Simulation summary

HfNiSi2 in P4/nmm; r2SCAN meta-GGA; atomic volume 14.8 Å³/atom
K2MnBr6 in Fm-3m; r2SCAN+rVV10; atomic volume 29.0 Å³/atom
monoclinic Y₂Hf₄O₅N₄ in C2/m; r2SCAN+rVV10; atomic volume 12.4 Å³/atom
orthorhombic barium gold tin sulfide (BaAu₂SnS₄) in I222; HSEsol; atomic volume 25.8 Å³/atom